DFT results

AgHgI3 [Cc, No. 9] by HSE06 hybrid DFT → theoretical minimum direct energy gap 2.17 eV
Na2Ca3Sb4 [P-1] by HSE06 hybrid DFT → theoretical minimum direct energy gap 0.86 eV